Computed values

According to HISS, a Si dangling bond (backed by three Si, a model of the Pb1 centre) near the interface of (001) silicon with a SiO₂ overlayer (0.6 Å into the Si from interface 2, total charge 0, reaction: Si-H + NH3 → Si-NH2 + H2) (remark: one path at one site in one model; an end point may not be fully relaxed; more than one step, with one saddle converged; not checked against measurements) has a transition-state energy relative to the isolated neutral passivated site and gas-phase NH₃ of 2.07 eV.